Simulation summary

Formula & Space group & Method & Wavenumber of the lowest-lying optical phonon at the Brillouin zone centre (negative if imaginary) [cm-1] \\
\hline
BaHfAs2 & P63/mmc & PBEsol & 49.89 \\
SrNiGe3 & I4mm & PET-OMat-S (machine-learned potential) & 98.31 \\